crystal; system; theory; remark; result
beta-Ga2O3; interstitial Zn diffusion, path: the lowest for long-range travel along one line, charge +2; hybrid DFT (HSE06); "a rival form or path lies close; an unconfirmed saddle; not checked against measurements"; "lowest principal value of the saddle's elastic dipole less the ground state's orientation average (positive if it expands the crystal) -14.9 eV; middle principal value of the saddle's elastic dipole less the ground state's orientation average (positive if it expands the crystal) -2.8 eV; highest principal value of the saddle's elastic dipole less the ground state's orientation average (positive if it expands the crystal) 4.7 eV"
MgO; As incorporated on the Mg sublattice, 1×10²⁰ cm⁻³ of defects in the +3 charge state, neglecting phonon-carrier scattering; r²SCAN + T-matrix and Boltzmann transport; "this method missed its lab check on dopants that give free carriers; the defect's scattering is probably a little low"; "lattice thermal conductivity at 200 K 58.4 W/(m K); lattice thermal conductivity at 400 K 30.6 W/(m K); lattice thermal conductivity at 600 K 20.5 W/(m K)"